- Sn₂GeSi in P4̄m2, no. 115, ε_biax = -0.5% in the (001) plane: DFT (PBEsol) strain energy E_s 0.431 meV per atom, ⟨σ_∥⟩ (tension positive) -0.467 GPa
- BiSbTe₃ in Pnma, no. 62: DFT (PBEsol) calculated density 7.282 g/cm^3, average distance from each atom to its closest neighbor 2.939 Å, lattice parameter a 12.49 Å, b 4.272 Å, c-axis length 12.20 Å, mean first-shell distance at the Te site 3.017 Å
- HgCd₂S₂Se in Imm2, no. 44: DFT (PBEsol) E_f -0.5 eV atom⁻¹
- Ga₂AlP₃ in I4̄m2, no. 119, ε_biax = -0.8% in the (001) plane: GFN1-xTB (tight binding) strain energy E_s 0.945 meV per atom, ⟨σ_∥⟩ (tension positive) -0.853 GPa
- PtNi₃SiGe₃ in Pm, no. 6, ε_biax = -1.2% in the (001) plane: PET-OMat-S (machine-learned potential) strain energy E_s 2.598 meV per atom, ⟨σ_∥⟩ (tension positive) -2.478 GPa
- CdHgZnSe₃ in Cm, no. 8: r2SCAN meta-GGA calculated minimum vertical band gap 0.556 eV
- BaSrAu₁₀ in P6/mmm, no. 191, under uniaxial strain of +1.6% in the [0001] direction, other dimensions fixed: PBEsol+D3(BJ) electronic density of states near the Fermi level (within about 0.4 eV) 0.358 states/eV per atom
- EuCoZn₄ in Pmma, no. 51: PBE+U E_f -0.1 eV atom⁻¹